Simulation summary

Formula	System	Functional	Remark	Result
OH/H-terminated GaAs(110) (one OH on each surface Ga, one H on each surface As)	band of the torsion of OH bonded to Ga (the 2nd highest in wavenumber of 3 such; one mode per cell) at the reacting site after the step O-H* + MoO2Cl2 → O-MoO2Cl* + HCl, lateral cell size 1.4 nm²	GGA-PBEsol	not checked against measurements; the product may have lower forms; rough, from few k-points	IR band intensity per simulation cell (sum over both field directions parallel to the surface) 130 km/mol
(101) surface of α-cristobalite SiO₂ with 4.9 Q³ silanols/nm²	band of the torsion of OH bonded to Si (one mode per cell) at the reacting site after the step O-H* + Mo(NMe2)4 → O-Mo(NMe2)3* + HNMe2, lateral cell size 1.6 nm²	r2SCAN+rVV10	not checked against measurements; the product may have lower forms	out-of-plane IR intensity per cell 6.3 km/mol
clean Ru(0001) surface	band of the skeletal bend at C bonded to O and Ru (mixed with the skeletal bend at Ru bonded to C and 9 Ru; 2 modes per cell) at the reacting site before the step W(CO)5* → W(CO)4* + CO* (earlier: W(CO)6 dissociates at its bond to CO), lateral cell size 1.0 nm²	rev-vdW-DF2	not checked against measurements	out-of-plane IR intensity per cell 0.1 km/mol
otherwise H-passivated (110) surface of Si	band of the Si-H stretch of SiH bonded to three Si (2 modes per cell) beside the reacting site before the step SiH2Cl2(g) → SiH2Cl* + Cl* (at two bonded surface atoms (bare Si and bare Ge)), lateral cell size 1.3 nm²	GGA-PBEsol	not checked against measurements; rough, from few k-points	IR band intensity per simulation cell (sum over both field directions parallel to the surface) 140 km/mol